Calculated properties

[SevenNet-l3i5 (machine-learned potential)] MgYNiCu [F-43m] (remark: without LO-TO splitting): top zone-centre optical mode = 234 cm⁻¹
[HSE] Mg2Au9Ag [P4/mmm], substitutional Pb on the Mg site (Pb_Mg), 1 in 4: energy of substitution = 2.18 eV